DFT results

compound	symmetry	method	result
In5ScN6	No. 156	PBEsol	calculated widest gap near the Fermi level 0.283 eV; calculated gap between filled and empty levels 0.283 eV
BaIr	P63/mmc	r2SCAN	volume 37.8 Å³/atom